First-principles data

In4Sb3P (P-43m)
functional: PBEsol
cell volume per atom: 32 Å^3/atom

Mo1 Nb1 S8 V2 (Pmmm, no. 47)
functional: PBE
remark: doubtful
net spin moment: 0.1 μB per atom